{"formula": "Si dangling bond with three C neighbors and an added S atom near the polar 4H-SiC/SiO₂ interface", "case": "0.8 Å into the 4H-SiC from its (0001) silicon-face interface with SiO₂ (interface 1)", "xc": "HISS", "remark": "one site in one model; a lower structure may be missing; the passivant also bonds to other atoms; its rebonding leaves an atom further out short of a bond; the same calculation in HSE06 missed its lab check", "defect level (0/-1) above E_V of 4H-SiC [eV]": 1.81}